Compound  Symmetry  System  Functional  Remark  Result
VWB₄  Pmmm  -1% uniaxial strain parallel to [100]  r2SCAN  -  V/N 8.2 Å³/atom
Co₂CuAl₃  P4/mmm  under biaxial strain of +1.5% in the (100) plane  r2SCAN+rVV10  -  V/N 11.9 Å³/atom
Rb3MnH6  Fm-3m  -  r2SCAN+SOC  -  D(E) averaged from about 0.2 eV below to about 0.2 eV above EF 0.644 states/eV per atom; largest single-site spin moment (m_max) 2.281 μB; max. abs. orbital moment on a single atom 0.075 μB
MgCoIrSn  F4̄3m  (110) in-plane biaxial strain of +3%, no out-of-plane cell relaxation  HLE17  -  D(E) averaged from about 0.2 eV below to about 0.2 eV above EF 0.488 states/eV per atom; avg. Fermi velocity vF 5.779 10⁵ m/s; spin polarisation near the Fermi level -14.67 %; largest single-site spin moment (m_max) 1.453 μB
In₆PBi₂Sb₃  Cm  +1% uniaxial strain parallel to [001]  PBEsol  -  D(E) averaged from about 0.4 eV below to about 0.4 eV above EF 0.104 states/eV per atom; strain energy 0.442 meV per atom; σ (uniaxial, tension positive) 0.440 GPa
InAl3Sb2As2  R3m  -  HSE06  -  calculated bandgap 0.34 eV
Si₅C  P2/m  under biaxial strain of -0.75% in the (001) plane  GFN1-xTB (tight binding)  -  D(E) averaged from about 0.4 eV below to about 0.4 eV above EF 0.172 states/eV per atom; strain energy 1.420 meV per atom; average in-plane stress (σxx + σyy)/2 (tensile > 0) -1.643 GPa
Ti₃TaZn₂C₂  P3m1  -  PET-MAD-S 1.6 (machine-learned potential)  without LO-TO splitting  highest Γ-point phonon frequency 668 cm-1